PBEsol run on CoO₂, sheet, in-plane uniaxial ε = +1.6%, ⊥ shortest lattice translation finished: WF = 7.60 eV